DFT results

formula  space group  system  functional  remark  ¹⁷⁷Hf Fermi contact hyperfine interaction [MHz]  axial part (A∥ − A_iso)/2 of the ¹⁷⁷Hf hyperfine tensor [MHz]
monoclinic HfO2  P21/c  Sn on Hf's site next to interstitial Cu, charge +2, spin 1/2, about C1 symmetry, nucleus: Hf with 7 O at 2.04 to 2.23 Å and 1 Cu at 2.56 Å, 2.56 Å from the atom with the most spin  r²SCAN on HSE06 geometries  hardly checked against measurements for such a metal; the isotropic part lacks core polarization  -5.83  -0.32